First-principles data

| crystal | space group | system | method | result |
|---|---|---|---|---|
| TiPd$_3$Zn$_2$(101) | P4/mmm | 11.0 Å film | BEEF-vdW | density of states within about 0.2 eV of the Fermi level 0.602 states/eV per atom; spin polarisation near the Fermi level 13.88 %; largest spin moment on one atom 0.692 μB |
| Y$_6$CSe$_3$S$_2$(010) | C2/m | 11.6 Å film | BEEF-vdW | work function 3.14 eV |
| orthorhombic YPdAl(001) | - | 7.7 Å film | MS1 | work function 3.17 eV |
| CuHgInTe$_3$(010) | Cm | 4.4 Å film | r2SCAN | computed band gap 1.31 eV |